DFT results

## 4H-SiC, (F_C + Ti_Si) complex, 4H, q = +1, C site (4 × Si at 1.88–1.90 Å) + Si site (4 × C at 1.88–1.89 Å)
DFT-r2SCAN results
q_Bader(C) for one atom 2.3 Å from the defect center: -2.53 e
avg. Bader charge (2 Si sites, 2.4 Å from defect center): 2.77 e
q_Bader(Si) for one atom 2.5 Å from the defect center: 1.78 e
avg. Bader charge (2 C sites, 2.7 Å from defect center): -2.48 e
avg. Bader charge (4 C sites, 3.1 Å from defect center): -2.72 e
q_Bader(C) for one atom 3.3 Å from the defect center: -2.75 e